Relaxed structures from a DFT study of In on Ga's site at the Ga core of the 90° Shockley partial in GaP (F-43m)

They can include metastable forms and reference structures, such as a clean host or a free molecule. Learned potentials proposed many of the starting structures, and made any amorphous part.

The defect in the dipole's cell (Ga287InP288), relaxed in r2SCAN:
576
Lattice="18.8726 -18.9398 0.0166 21.1277 18.9398 -0.0294 0 0 15.4207" pbc="T T T"
P 19.634 -16.173 0.012
Ga 21.837 -15.365 0.018
P 15.073 -13.012 0.01
P 21.745 -13.005 0.011
Ga 17.306 -12.219 0.011
P 10.562 -9.86 0.021
P 17.278 -9.854 0.007
Ga 19.509 -9.068 0.006
P 19.548 -6.704 0.005
P 26.16 -6.717 0.001
Ga 28.376 -5.965 0.021
Ga 8.284 -5.909 0.04
Ga 21.776 -5.913 0.002
P 28.438 -3.596 0.016
P 34.827 -3.649 -0.007
P 21.902 -3.548 0
Ga 3.618 -2.753 0.027
Ga 17.505 -2.754 -0.001
P 17.84 -0.405 0
Ga 1.038 0.401 0.019
P 34.078 2.714 0.004
P 7.337 2.803 -0.007
P 20.339 2.76 -0.004
Ga 16.005 3.604 -0.001
Ga 22.578 3.563 -0.007
Ga 36.304 3.566 -0.012
P 16.074 5.947 0.006
P 22.684 5.923 -0.002
P 29.432 5.867 0.034
Ga 18.278 6.719 -0.001
Ga 24.924 6.705 0.003
Ga 31.679 6.689 0
P 11.67 9.05 -0.011
P 18.294 9.072 0.003
P 24.956 9.071 -0.001
Ga 13.877 9.81 0.026
Ga 20.502 9.865 -0.005
Ga 27.193 9.868 0.01
P 20.459 12.225 -0.008
P 27.168 12.238 -0.005
Ga 16.046 12.942 -0.006
Ga 22.673 13.018 -0.011
P 22.537 15.379 -0.012
Ga 18.116 16.149 -0.02
P 8.253 -3.565 0.125
P 3.281 -0.395 0.071
Ga 7.589 0.425 0.06
Ga 29.415 3.478 0.089
P 13.85 12.157 0.069
Ga 30.657 -2.895 0.224
Ga 13.389 0.583 0.228
P 31.259 -0.601 0.75
Ga 11.16 0.58 1.284
P 33.325 -0.601 1.642
P 11.801 -3.429 1.801
P 10.554 2.827 1.822
P 16.319 -16.169 1.936
Ga 18.538 -15.368 1.941
P 18.427 -13.01 1.936
P 25.039 -12.972 1.916
Ga 13.915 -12.251 1.94
Ga 20.645 -12.219 1.937
P 13.913 -9.866 1.933
P 20.614 -9.859 1.932
P 27.218 -9.86 1.915
Ga 16.158 -9.067 1.937
Ga 22.828 -9.067 1.931
Ga 29.439 -9.143 1.928
P 29.43 -6.807 1.936
P 16.201 -6.695 1.94
P 22.859 -6.709 1.928
Ga 18.448 -5.912 1.934
Ga 25.075 -5.938 1.926
Ga 11.722 -5.818 1.877
P 25.17 -3.575 1.921
P 4.822 -3.524 1.947
P 18.579 -3.547 1.938
Ga 33.746 -2.924 1.933
Ga 27.382 -2.823 1.936
Ga 14.143 -2.698 1.909
Ga 20.825 -2.747 1.924
P 27.708 -0.462 1.867
P 21.15 -0.393 1.906
Ga 23.412 0.408 1.857
Ga 37.745 0.412 1.895
P 4.07 2.768 1.921
P 17.045 2.76 1.926
P 23.7 2.761 1.91
Ga 32.837 3.435 1.932
Ga 25.979 3.525 1.919
Ga 6.239 3.623 1.896
Ga 19.258 3.557 1.926
Ga 12.717 3.666 1.897
P 32.795 5.838 1.919
P 19.362 5.917 1.927
P 26.056 5.898 1.925
P 12.764 5.994 1.924
Ga 8.369 6.741 1.873
Ga 14.979 6.713 1.933
Ga 21.58 6.717 1.926
P 14.984 9.056 1.95
P 21.613 9.08 1.925
P 28.337 9.067 1.939
Ga 17.186 9.841 1.932
Ga 23.84 9.875 1.925
P 17.145 12.195 1.932
P 23.811 12.241 1.919
Ga 19.341 13 1.921
Ga 26.041 13.05 1.924
P 19.218 15.359 1.911
Ga 21.407 16.169 1.912
P 21.094 18.53 1.909
Ga 9.449 -9.041 1.961
P 9.467 -6.654 1.956
Ga 31.626 -6.06 2.04
Ga 7.062 -2.683 2.01
P 14.641 -0.381 1.975
Ga 4.441 0.41 1.979
Ga 16.838 0.397 1.951
Ga 28.311 6.677 1.965
P 6.73 -0.326 2.099
P 30.49 2.656 2.067
P 31.584 -3.72 2.173
Ga 29.859 0.366 2.377
P 11.316 -0.347 3.518
Ga 26.602 0.386 3.746
Ga 34.294 0.386 3.716
Ga 26.117 -9.113 3.848
P 12.824 -6.635 3.836
P 21.899 -3.554 3.849
Ga 24.122 -2.766 3.845
Ga 10.766 -2.64 3.77
P 24.397 -0.407 3.82
P 36.587 -0.415 3.762
Ga 1.066 0.405 3.841
P 34.048 2.735 3.838
P 13.745 2.764 3.813
P 20.352 2.762 3.85
P 7.28 2.89 3.839
Ga 15.953 3.543 3.848
Ga 22.592 3.56 3.842
Ga 36.297 3.553 3.826
Ga 9.479 3.654 3.767
P 22.698 5.926 3.848
P 9.467 5.994 3.794
Ga 11.672 6.741 3.849
Ga 24.937 6.717 3.85
P 24.978 9.092 3.849
P 20.455 12.216 3.847
P 27.221 12.293 3.847
Ga 22.668 13.012 3.844
P 22.547 15.372 3.834
Ga 18.113 16.168 3.829
P 19.647 -16.174 3.865
Ga 21.854 -15.376 3.868
P 15.069 -13.024 3.862
P 21.744 -13.019 3.862
Ga 17.304 -12.228 3.862
Ga 23.948 -12.225 3.857
P 10.567 -9.876 3.879
P 17.281 -9.864 3.86
P 23.908 -9.873 3.857
Ga 19.51 -9.074 3.859
Ga 12.799 -9.027 3.855
P 26.117 -6.773 3.854
P 19.552 -6.711 3.857
Ga 28.337 -6.092 3.862
Ga 15.09 -5.873 3.866
Ga 21.776 -5.915 3.854
Ga 8.342 -5.773 3.875
P 28.329 -3.77 3.851
P 34.832 -3.623 3.879
P 15.195 -3.504 3.876
P 8.364 -3.358 3.892
Ga 3.63 -2.762 3.865
Ga 17.483 -2.738 3.865
P 3.293 -0.403 3.864
P 17.835 -0.389 3.912
Ga 13.529 0.386 3.884
Ga 20.089 0.405 3.864
P 27.076 2.716 3.871
P 16.046 5.904 3.859
P 29.427 5.859 3.919
Ga 18.257 6.693 3.853
Ga 31.682 6.672 3.858
P 11.664 9.076 3.856
P 18.285 9.051 3.855
Ga 13.884 9.799 3.885
Ga 20.494 9.855 3.852
Ga 27.219 9.905 3.858
P 13.866 12.136 3.926
Ga 16.045 12.958 3.866
Ga 29.4 3.47 3.985
Ga 30.443 -2.924 4.102
Ga 7.724 0.582 4.099
P 29.877 -0.615 4.646
Ga 9.946 0.575 5.161
P 27.803 -0.606 5.513
P 33.415 -0.467 5.691
Ga 37.724 0.401 5.7
P 10.522 2.822 5.679
Ga 12.724 3.573 5.747
Ga 8.372 6.73 5.738
P 21.111 18.541 5.734
P 16.299 -16.177 5.785
Ga 18.527 -15.38 5.791
P 18.419 -13.019 5.792
P 25.038 -12.98 5.796
Ga 13.949 -12.216 5.79
Ga 20.64 -12.231 5.79
P 20.607 -9.869 5.788
P 27.22 -9.864 5.775
P 13.931 -9.844 5.778
Ga 16.173 -9.06 5.785
Ga 22.82 -9.075 5.782
Ga 29.434 -9.123 5.802
Ga 9.444 -9.033 5.8
P 29.428 -6.785 5.81
P 16.216 -6.696 5.779
P 22.847 -6.72 5.784
P 9.456 -6.639 5.798
Ga 25.063 -5.963 5.782
Ga 18.459 -5.912 5.783
Ga 11.714 -5.818 5.779
P 4.798 -3.552 5.786
P 18.594 -3.552 5.778
P 25.136 -3.609 5.781
P 11.77 -3.427 5.776
Ga 27.343 -2.914 5.761
Ga 20.836 -2.751 5.779
Ga 33.724 -2.833 5.789
Ga 7.02 -2.698 5.782
Ga 14.094 -2.677 5.821
P 21.162 -0.398 5.785
Ga 4.289 0.398 5.822
Ga 16.687 0.404 5.832
Ga 23.389 0.419 5.766
P 4.064 2.767 5.784
P 17.026 2.757 5.781
P 23.684 2.77 5.778
Ga 19.252 3.546 5.774
Ga 32.92 3.539 5.805
Ga 6.243 3.611 5.788
Ga 25.947 3.554 5.774
P 12.753 5.929 5.762
P 19.358 5.911 5.78
P 26.046 5.919 5.785
P 32.846 5.904 5.782
Ga 14.962 6.69 5.788
Ga 21.58 6.708 5.775
Ga 28.298 6.702 5.82
P 14.979 9.04 5.808
P 21.612 9.071 5.777
P 28.332 9.083 5.793
Ga 17.184 9.826 5.783
Ga 23.838 9.863 5.776
P 17.152 12.179 5.782
P 23.803 12.227 5.77
Ga 19.343 13.006 5.773
Ga 26.03 13.029 5.769
P 19.228 15.37 5.758
Ga 21.424 16.177 5.76
Ga 31.633 -6.049 5.865
P 6.478 -0.383 5.857
P 14.392 -0.325 5.939
P 30.684 2.702 5.927
P 31.599 -3.706 5.95
Ga 31.28 0.408 6.232
P 9.794 -0.374 7.371
Ga 10.41 -2.665 7.611
P 24.55 -0.406 7.632
Ga 26.853 0.389 7.583
Ga 34.53 0.372 7.571
Ga 9.495 3.625 7.623
P 19.638 -16.175 7.721
Ga 21.845 -15.377 7.723
P 15.073 -13.013 7.721
P 21.748 -13.013 7.718
Ga 17.306 -12.22 7.721
Ga 23.944 -12.186 7.709
P 10.566 -9.866 7.726
P 17.279 -9.855 7.718
P 23.92 -9.837 7.71
Ga 12.808 -9.052 7.708
Ga 19.51 -9.068 7.716
Ga 26.138 -9.074 7.702
P 12.852 -6.676 7.684
P 19.549 -6.704 7.716
P 26.159 -6.718 7.711
Ga 28.375 -5.965 7.731
Ga 8.269 -5.88 7.722
Ga 15.111 -5.9 7.708
Ga 21.777 -5.913 7.713
P 28.437 -3.596 7.726
P 34.824 -3.649 7.701
P 8.182 -3.519 7.705
P 15.246 -3.541 7.699
P 21.903 -3.547 7.711
Ga 3.654 -2.753 7.726
Ga 17.511 -2.754 7.707
Ga 24.131 -2.754 7.704
P 17.841 -0.404 7.709
P 36.733 -0.423 7.658
Ga 1.045 0.4 7.726
Ga 20.07 0.406 7.693
P 27.112 2.736 7.676
P 34.078 2.713 7.714
P 7.333 2.776 7.693
P 20.34 2.762 7.706
P 13.816 2.885 7.7
Ga 16.007 3.606 7.709
Ga 22.579 3.565 7.703
Ga 36.304 3.565 7.698
P 16.075 5.949 7.716
P 22.685 5.925 7.708
P 29.432 5.866 7.744
P 9.462 5.967 7.659
Ga 11.674 6.708 7.688
Ga 18.28 6.721 7.709
Ga 24.924 6.707 7.713
Ga 31.68 6.684 7.709
P 11.668 9.047 7.699
P 18.297 9.074 7.713
P 24.957 9.073 7.71
Ga 13.876 9.808 7.736
Ga 20.505 9.868 7.705
Ga 27.193 9.868 7.721
P 20.463 12.229 7.701
P 27.166 12.237 7.705
Ga 16.045 12.942 7.704
Ga 22.678 13.022 7.699
P 22.562 15.383 7.689
Ga 18.114 16.149 7.686
P 3.292 -0.399 7.779
Ga 7.59 0.391 7.76
Ga 29.415 3.477 7.799
P 13.849 12.156 7.779
Ga 30.656 -2.895 7.935
Ga 13.393 0.586 7.94
P 31.259 -0.602 8.46
Ga 11.168 0.583 9
P 33.324 -0.601 9.352
P 11.807 -3.433 9.476
P 10.555 2.829 9.534
P 16.319 -16.169 9.645
Ga 18.538 -15.368 9.648
P 18.427 -13.01 9.646
P 25.039 -12.975 9.621
Ga 13.915 -12.251 9.65
Ga 20.645 -12.219 9.642
P 13.913 -9.866 9.643
P 20.614 -9.86 9.64
P 27.218 -9.86 9.625
Ga 16.158 -9.067 9.647
Ga 22.828 -9.068 9.641
Ga 29.439 -9.143 9.638
P 29.43 -6.808 9.646
P 9.466 -6.651 9.633
P 16.201 -6.695 9.65
P 22.859 -6.71 9.639
Ga 18.448 -5.912 9.644
Ga 25.075 -5.938 9.637
Ga 11.724 -5.819 9.578
P 25.169 -3.575 9.632
P 18.579 -3.547 9.648
Ga 33.746 -2.924 9.643
Ga 27.381 -2.823 9.647
Ga 14.147 -2.697 9.603
Ga 20.825 -2.746 9.635
P 27.708 -0.462 9.578
P 21.15 -0.393 9.616
Ga 23.413 0.408 9.567
Ga 37.745 0.412 9.602
P 4.07 2.766 9.633
P 17.046 2.76 9.636
P 23.7 2.761 9.62
Ga 32.837 3.435 9.643
Ga 25.979 3.525 9.629
Ga 6.239 3.619 9.593
Ga 19.259 3.557 9.637
Ga 12.718 3.668 9.607
P 32.795 5.838 9.63
P 19.362 5.918 9.637
P 26.056 5.898 9.634
P 12.765 5.995 9.634
Ga 8.369 6.74 9.583
Ga 14.98 6.714 9.643
Ga 21.581 6.717 9.636
P 21.614 9.081 9.635
P 28.337 9.068 9.649
Ga 17.186 9.842 9.641
Ga 23.84 9.876 9.636
P 17.145 12.196 9.641
P 23.811 12.242 9.63
Ga 19.341 13 9.629
Ga 26.041 13.051 9.635
P 19.218 15.359 9.613
Ga 21.407 16.169 9.607
P 21.095 18.531 9.613
Ga 9.448 -9.039 9.655
Ga 31.626 -6.06 9.75
P 4.826 -3.523 9.664
Ga 7.067 -2.682 9.658
P 14.645 -0.381 9.684
Ga 4.442 0.408 9.692
Ga 16.841 0.397 9.661
Ga 28.311 6.677 9.676
P 14.984 9.057 9.66
P 6.731 -0.327 9.812
P 30.49 2.656 9.778
P 31.584 -3.72 9.883
Ga 29.859 0.366 10.088
P 11.322 -0.347 11.228
Ga 34.295 0.387 11.426
P 12.82 -6.632 11.543
P 8.452 -3.398 11.468
Ga 10.809 -2.648 11.452
P 24.396 -0.407 11.53
P 36.589 -0.414 11.47
Ga 1.061 0.405 11.548
Ga 26.602 0.386 11.457
P 34.048 2.736 11.548
P 13.746 2.764 11.523
P 7.285 2.916 11.54
Ga 36.298 3.553 11.536
Ga 9.486 3.665 11.478
P 9.47 6.002 11.505
P 22.524 15.369 11.533
Ga 18.116 16.169 11.535
P 19.643 -16.172 11.574
Ga 21.846 -15.365 11.573
P 15.069 -13.023 11.572
P 21.742 -13.011 11.569
Ga 17.304 -12.227 11.572
Ga 23.949 -12.226 11.565
P 10.563 -9.868 11.583
P 17.28 -9.863 11.57
P 23.909 -9.874 11.566
Ga 19.51 -9.074 11.568
Ga 26.117 -9.113 11.557
Ga 12.797 -9.025 11.564
P 26.118 -6.772 11.564
P 19.551 -6.711 11.567
Ga 28.337 -6.091 11.572
Ga 15.087 -5.872 11.575
Ga 21.775 -5.915 11.565
Ga 8.36 -5.795 11.56
P 28.33 -3.769 11.561
P 21.898 -3.554 11.56
P 34.834 -3.622 11.587
P 15.189 -3.502 11.582
Ga 3.599 -2.763 11.566
Ga 24.121 -2.766 11.556
Ga 17.479 -2.738 11.573
P 3.286 -0.4 11.574
P 17.835 -0.39 11.622
Ga 13.533 0.386 11.594
Ga 20.089 0.404 11.574
P 27.076 2.717 11.582
P 20.352 2.762 11.56
Ga 15.953 3.543 11.558
Ga 22.592 3.559 11.552
P 16.046 5.904 11.569
P 22.697 5.925 11.558
P 29.427 5.86 11.629
Ga 11.675 6.745 11.559
Ga 18.257 6.692 11.563
Ga 24.938 6.716 11.56
Ga 31.681 6.677 11.566
P 11.666 9.08 11.566
P 18.283 9.05 11.565
P 24.978 9.091 11.559
Ga 13.886 9.801 11.595
Ga 20.492 9.853 11.562
Ga 27.219 9.907 11.569
P 13.867 12.138 11.636
P 20.451 12.214 11.557
P 27.224 12.298 11.558
Ga 16.046 12.959 11.575
Ga 22.664 13.01 11.553
Ga 29.401 3.472 11.696
Ga 30.444 -2.923 11.813
Ga 7.723 0.616 11.798
P 29.878 -0.614 12.356
Ga 9.941 0.571 12.868
P 27.803 -0.605 13.223
P 33.417 -0.466 13.401
Ga 37.723 0.401 13.41
P 10.52 2.82 13.389
Ga 8.372 6.734 13.448
P 21.11 18.542 13.444
P 16.298 -16.177 13.495
Ga 18.525 -15.378 13.501
P 18.419 -13.017 13.502
P 25.039 -12.977 13.506
Ga 13.948 -12.213 13.5
Ga 20.639 -12.228 13.501
P 20.606 -9.867 13.499
P 27.221 -9.86 13.486
P 13.928 -9.84 13.489
Ga 16.171 -9.058 13.496
Ga 22.821 -9.076 13.492
Ga 29.435 -9.121 13.512
Ga 9.444 -9.03 13.511
P 29.43 -6.783 13.521
P 16.212 -6.694 13.49
P 22.847 -6.72 13.494
P 9.456 -6.636 13.509
Ga 25.063 -5.963 13.493
Ga 18.456 -5.912 13.493
Ga 11.714 -5.817 13.491
P 4.684 -3.586 13.5
P 18.588 -3.552 13.489
P 25.136 -3.609 13.492
P 11.771 -3.425 13.487
Ga 27.344 -2.914 13.472
Ga 20.832 -2.751 13.49
Ga 33.728 -2.832 13.5
In 7.055 -2.692 13.483
Ga 14.093 -2.678 13.532
P 21.16 -0.399 13.496
Ga 4.248 0.438 13.535
Ga 16.686 0.402 13.542
Ga 23.389 0.418 13.476
P 4.048 2.797 13.494
P 17.025 2.755 13.492
P 23.684 2.77 13.489
Ga 19.25 3.544 13.485
Ga 32.92 3.543 13.515
Ga 6.241 3.614 13.498
Ga 12.723 3.571 13.457
Ga 25.947 3.554 13.484
P 12.753 5.929 13.473
P 19.355 5.907 13.49
P 26.046 5.919 13.495
P 32.844 5.909 13.491
Ga 14.962 6.69 13.498
Ga 21.576 6.701 13.486
Ga 28.298 6.703 13.53
P 14.978 9.039 13.519
P 21.604 9.063 13.488
P 28.332 9.085 13.504
Ga 17.184 9.826 13.493
Ga 23.829 9.85 13.486
P 17.151 12.179 13.492
P 23.788 12.208 13.48
Ga 19.342 13.005 13.483
Ga 26.011 13.01 13.48
P 19.223 15.369 13.468
Ga 21.417 16.177 13.469
Ga 31.635 -6.047 13.576
P 14.392 -0.326 13.65
P 6.445 -0.248 13.567
P 30.684 2.704 13.637
P 31.602 -3.705 13.66
Ga 31.282 0.409 13.942
P 9.783 -0.382 15.077
Ga 10.439 -2.668 15.35
P 24.55 -0.406 15.342
Ga 26.853 0.39 15.293
Ga 34.531 0.373 15.282
Ga 9.501 3.636 15.334
Ga 23.945 -12.186 15.421
P 23.921 -9.836 15.421
Ga 26.138 -9.073 15.412
Ga 12.805 -9.049 15.42
P 12.848 -6.672 15.398
Ga 15.107 -5.898 15.421
P 15.238 -3.539 15.416
Ga 24.13 -2.754 15.413
P 36.734 -0.422 15.37
Ga 20.069 0.405 15.405
P 27.112 2.736 15.386
P 13.814 2.883 15.411
P 9.466 5.975 15.369
Ga 11.677 6.712 15.398
